Computed values

reaction AlH(CH3)2* → AlH(CH3)* + CH3* on Al/Sc-terminated Al3Sc(111) precovered with 2.5 (MeCp) per nm², supercell area of 2.03 nm² by harmonic transition-state theory on optB88-vdW//rev-vdW-DF2 (remark: the same calculation in rev-vdW-DF2 missed its lab check on clean surfaces' barriers; the surface itself rearranges; may include a further rebuilding of the surface) -> log₁₀(k_−1/s⁻¹), reverse step, per site with θ = 1 for each reacting adsorbate, T = 300 °C 6.9, log₁₀ of the reaction probability per gas-surface collision at 300 °C, without blocking by the layer -0.3
bare alpha-Al2O3 (0001), surface Al atom (bonded to 3 O, and to N of the adsorbate; 0.3 Å above the adsorbate-free surface's top heavy atom) beside intact adsorbed SiH2(NMe2)2, at a coverage of 0.73/nm² by HSE06 ΔSCF on r2SCAN+rVV10 geometries (remark: its lab check passed, but had no case like this; partly dissociated, with a bond stretched by over 18%; a bond of the surface opens) -> ΔBE(Al 2p3/2) vs. the substrate peak -0.82 eV
TaAs [I4_1md], substrate-free layer, 0.59 nm thick, parallel to the (001) plane, non-symmetric slab, 4 layers of atoms, tantalum-terminated upper face decorated with ordered nitrogen adatoms (8.4 nm⁻²), at 300 K, current parallel to the less resistive <100> axis in the film plane by PBEsol on rescaled r2SCAN geometries (remark: not checked against measurements) -> ballistic-limit G/W (chemical potential shift Δμ = -0.2 eV) 6.39 G₀/nm, ballistic-limit G/W (chemical potential shift Δμ = -0.1 eV) 8.45 G₀/nm, ballistic-limit G/W (chemical potential shift Δμ = +0.1 eV) 5.04 G₀/nm, ballistic-limit G/W (chemical potential shift Δμ = +0.2 eV) 4.18 G₀/nm
free-standing ZrO2 slab (parent phase: monoclinic P21/c, orientation: (-111), cation layers: 6), bare, defects per 44 Å²: 1 Be on Zr and 1 V_O, dopant position: cation layer 1 (surface) by r2SCAN+rVV10 (remark: not checked against measurements) -> average bond-vector distortion on doping, cation layer 1 counted from the dopant side 0.64 Å, average bond-vector distortion on doping, cation layer 2 counted from the dopant side 0.08 Å, average bond-vector distortion on doping, cation layer 3 counted from the dopant side 0.03 Å, average bond-vector distortion on doping, cation layer 4 counted from the dopant side 0.01 Å, average bond-vector distortion on doping, cation layer 5 counted from the dopant side 0.01 Å, average bond-vector distortion on doping, cation layer 6 counted from the dopant side 0.01 Å
bare monoclinic HfO2(001), surface Hf atom (bonded to 6 O; 0.9 Å below the adsorbate-free surface's top heavy atom) beside reacted SiF4 (split into F3Si (on Hf and O) and F (on Hf)), coverage 0.95 per nm² by PBEsol ΔSCF on r2SCAN+rVV10 geometries (remark: its lab check passed, but had no case like this; the surface is metastable, as it has a lower form; its calibration, in a metal, may not carry over; other products may be lower; less sure for a transition metal in a compound) -> Hf 4f7/2 binding energy (referenced to the vacuum level of the adsorbate-free surface, calibrated to one measured line) 21.79 eV
exit-channel complex of the gas-phase HfHF3 + SiH4 → HfH2F2 + SiH3F ligand exchange, total electron spin 0 by PBE0-D3(BJ)//ωB97X-D3(BJ) (remark: not checked against measurements) -> H − H(separated reactants) at 298 K 73.7 kJ/mol
WOF4 adsorbed on the F-precovered (14.5 nm⁻²), Si-terminated (112) surface of tetragonal WSi2, supercell area of 1.24 nm² by RPBE//rev-vdW-DF2 (remark: the same calculation in rev-vdW-DF2 missed its lab check on clean surfaces; the surface itself rearranges; the layer has a lower arrangement that the search missed; may include a further rebuilding of the surface; it binds differently on the clean surface) -> ΔE_ads relative to the clean surface (positive = weaker adsorption) 0.18 eV
Ti2AlC [P63/mmc], Ir on Al's site by PBEsol on r2SCAN geometries (remark: not checked against measurements) -> dissolution energy of Ir with elemental bulk Ir and Al as reference states 0.62 eV
cubic BAs, titanium-for-boron substitution (Ti_B), charge state -1, 2 unpaired electrons, off-site Ti resembling a vacancy-interstitial pair, free-carrier scattering neglected by PBEsol (partly with r2SCAN force constants) + T-matrix and Boltzmann transport (remark: the same calculation in r2SCAN missed its lab check on dopants that give free carriers; leaves out scattering by the defect's spin or reorientation; from a small supercell, whose images affect the defect strongly; sensitive to a small gap between the defect's levels) -> concentration of defects at which the phonon thermal conductivity at 300 K falls by 10% 2.3e+17 cm^-3, concentration of defects at which the phonon thermal conductivity at 300 K falls by 50% 2.4e+18 cm^-3
SrZrO3 (perovskite, 8 f.u. cell, 1 Cd in place of Sr), zero stress, Pm by r2SCAN+rVV10 (remark: not checked against measurements) -> CN_eff(Cd) 4.1, Δr_max(Cd) from the ideal site 0.07 Å, average length of the bonds to zirconium 2.098 Å, min. Zr bond length 2.064 Å, CN_eff(Zr) 6, Δr_max(Zr) from the ideal site 0.05 Å
COOH coadsorbed with acac on Mo(110) (acac preadsorbed at 2.3 nm⁻²), 1.75 nm² cell, acac: acetylacetonate by optB88-vdW//rev-vdW-DF2 (remark: the same calculation in rev-vdW-DF2 missed its lab check on clean surfaces; the layer has a lower arrangement that the search missed) -> E_form (ref. H2O(g), CH4(g), H2(g)) 0.93 eV
initially bare Ir(100), after adsorbing 3.4 Cl per nm², reaction 1/2 Cl2(g) → Cl(surface), 1.18 nm² cell by RPBE//r2SCAN+rVV10 (remark: r2SCAN+rVV10 missed its lab check) -> ΔEr averaged over coverage from 0 to this value -1.59 eV, mean energy change of the reaction on going from 0.9 nm⁻² to this coverage -1.59 eV
amorphous multicomponent oxide with In, Ga and Zn cations in a mole ratio of 1:1:4, hydroxyl's O at interstitial H (charge -1; with two electrons trapped on metals) by r2SCAN ΔSCF (remark: a learned potential made the glass; without the cell's charged background, about 0.2 eV higher per unit of positive charge; most sites may ionize in a larger cell; some sites aren't minima in HSE06; some sites include a lasting rearrangement of the glass; most sites are probably less stable than at charge +1) -> average O 1s binding energy shift of the 7 O atoms coordinated by 3 Zn, with respect to the O average in the defect-free film 1.12 eV
(0001)-oriented β-Si3N4 with 6.0 NH2 and 6.0 NH surface species per nm², band of the rock of NH2 bonded to Hf and N (mixed with the twist of NH2 bonded to Hf and N; one mode per cell) at the reacting site after the step N-HfCl3* + N2H4 → N-HfCl2(NHNH2)* + HCl (earlier: HfCl4 binds at N-H and loses Cl as HCl), 1.5 nm² surface cell by PBEsol (remark: not checked against measurements; the product may have lower forms; less sure, as it couples to atoms that were held) -> IR intensity per cell with the field normal to the surface 0.7 km/mol
amorphous Ga-Zn oxide (Ga:Zn = 1:5), O atom (bonded to 4 Zn at 1.95 to 2.02 Å) (the lower in coupling of 2 such), defect-free, quenched sample 3 by HSE06 on r2SCAN geometries (remark: such values missed their lab check; a learned potential made the glass) -> electric quadrupole coupling constant C_Q of the O-17 nucleus 2.13 MHz
Nb at the coincidence interface of Rh(111) with β-Si3N4(0001), one solute atom per 1.56 nm², matched at 25:3 surface cells, rotated by 30°, Si3N4 strained by 2% and 2% by r2SCAN (remark: not checked against measurements; an idealized interface, with no sites tried inside the Si3N4) -> segregation energy at the most stable site, relative to a substitutional site in bulk Rh (negative = favorable segregation) -0.54 eV
alpha-quartz SiO2, germanium-for-silicon substitution neighboring a boron-for-silicon substitution (Ge_Si–B_Si), spin state with total moment 1 μB for defect charge -2 and 0 μB for defect charge -3, metastable form of the defect at charge -2 by r2SCAN (remark: it has rearranged away from the named sites; one charge is never the lowest (negative U); the pair isn't bound at some charges; an unsure charge correction; such values missed their lab check) -> emission linewidth at 0 K for electron capture by the -2 charge state 0.67 eV, luminescence band width at 0 K for capture of a hole by the defect with charge -3 0.59 eV
silicon at the Σ7 (111) twist grain boundary in fcc Cu, taking the place of copper atoms, 0.86 solute atoms per square nanometre by r2SCAN + Landauer transport (remark: this method missed its lab check on pure metals' clean boundaries; the solute changed the boundary's structure; may not be converged) -> increase in resistance-area product over the clean boundary 0.003 fΩ m², area-normalized resistance 0.107 fΩ m², mean electron reflectivity 10.7 %, conductance per area from the Landauer formula 0.9970 ×10¹⁵ S/m²
In adatom on freestanding monolayer 1T-ZrSe2 by HSE06 (remark: such sites, shapes and spins missed their lab check) -> N_↑ − N_↓ (q = +1) 0.0 Bohr magnetons, nearest-neighbor In–Se distance in charge state +1 3.05 Å, h_In above the outer atomic plane (q = +1) 2.14 Å, Bader (QTAIM) charge of the In atom, q = +1 0.75 e
amorphous multicomponent oxide with In, Ga and Zn cations in a mole ratio of 1:4:1, Ga atom (bonded to 4 O at 1.85 to 1.93 Å), non-defective cell, melt-quench realization 8 by r2SCAN (remark: such values missed their lab check; a learned potential made the glass) -> ⁷¹Ga C_Q 13.9 MHz, electric field gradient asymmetry parameter 0.71
the gas-phase protolysis RuF5 + HCl → RuClF4 + HF by CCSD(T)//ωB97X-D3(BJ) (remark: the same calculation in ωB97M-V missed its lab check on activation energies; its basis overbinds saddles with such heavy atoms, so the barrier is probably too low) -> H(TS) − H(separated reactants) at 298 K on the quartet path -56.6 kJ/mol
gas-phase protolysis NiCp2 + CH3C(O)OH → Ni(CH3C(O)O)Cp + CpH by transition-state theory with Eckart tunneling on PW6B95-D3(BJ)//ωB97X-D3(BJ) (remark: the same calculation in ωB97M-V missed its lab check on rates) -> log10(k∞/cm³ molecule⁻¹ s⁻¹) at 100 °C -24.2, log10(k∞/cm³ molecule⁻¹ s⁻¹) at 200 °C -22.1, log10(k∞/cm³ molecule⁻¹ s⁻¹) at 300 °C -20.6, log10(k∞/cm³ molecule⁻¹ s⁻¹) at 400 °C -19.6
ZnSe, gold-for-zinc substitution (Au_Zn), M_tot = 1 μ_B at q = 0, M_tot = 0 μ_B at q = -1 by HISS (remark: such barriers missed their lab check, and real ones can be far lower) -> Eb (Marcus), hole capture, q = -1 0.35 eV
β-Ga2O3, vacancy on the gallium sublattice neighboring a calcium-for-gallium substitution (V_Ga–Ca_Ga), on the 4-fold O-coordinated Ga site (mean Ga–O 1.84 Å) and the 6-fold O-coordinated Ga site (mean Ga–O 2.00 Å), magnetic moment 2 μB in the +2 charge state and 1 μB in the +1 state, metastable configuration for charges +2 and +1 by HSE06 (remark: one charge is never the lowest (negative U); the same atoms are lower as another defect; may be a broken-symmetry spin state; the host also self-traps holes; such energies were too low in their lab check) -> vertical absorption energy for exciting a valence band electron to the defect at charge +2 1.56 eV